Calculated properties

crystal	symmetry	case	theory	result
RhIrBaO6	#149	uniaxially strained by -1% along [0001]	SevenNet-0 (machine-learned potential)	strain energy 0.288 meV per atom; σ (uniaxial, tension positive) -0.583 GPa
HfZrZnIn	I4/mmm	at 15 GPa	PET-MAD-S 1.6 (machine-learned potential)	V/N 17.5 Å³/atom